DFT results

PdPtZr2 (Pmn21, No. 31) was studied in GGA-PBEsol, where its bulk modulus equals 165 GPa.
CaMgRu2O6 (P312) was studied in N12 (remark: not the ground state), where its bulk modulus equals 125 GPa.
Within SevenNet-l3i5 (machine-learned potential), Mg2LaPd (Cmcm) is found to have a bulk modulus of 52 GPa.
Within GGA-PBEsol, Co2Cu2In3Sb3 (P3m1, No. 156) is found to have a bulk modulus of 92 GPa.